DD-PBE0 on HSE06 geometries run on Si-I, defect pair of substitutional Zn and substitutional Ge, charge 0, spin 1, about Cs symmetry, nucleus: Si with 3 Si at 2.35 to 2.36 Å and 1 Ge at 2.40 Å, 2.4 Å from the atom with the most spin, mean of 2 alike (remark: the ground state is unsure) finished: net spin on the atom (in its Voronoi cell) = 0.043 electrons
PBEsol on HSE06 geometries run on 4H-SiC (space group P63mc), interstitial O next to interstitial O, 4H polytype, charge +1, spin 1/2, about Cs symmetry, nucleus: Si with 2 O at 1.58 to 1.70 Å and 2 C at 1.78 Å, 2.61 Å from the atom with the most spin (remark: this charge is never the stable one) finished: net spin on the atom (in its Voronoi cell) = 0.022 electrons